DFT results

formula; space group; theory; energy width ΔE of the hyperbolic window [eV]; mean imaginary part of the interband dielectric function from 800 to 2500 nm
CaCuZnAl; R3m; r2SCAN meta-GGA; 0.00; 22